Calculated properties

Within rev-vdW-DF2, H loss from adsorbed Mo(NH₃)Br₂ to give Mo(NH₂)Br₂* and H* on β-Mo₂N(001) with Mo/N termination (remark: this method puts whole depositions too far uphill) is found to have a reaction energy for separately adsorbed reactants and products of -0.30 eV.

Within RPBE//rev-vdW-DF2, the reaction BOCH(CH2N(CH3)2)(CH3)* → dmap* + B* on Cu(111) (dmap: 1-dimethylamino-2-propoxide) (remark: not checked against measurements) is found to have a reaction energy for separately adsorbed reactants and products of 2.43 eV.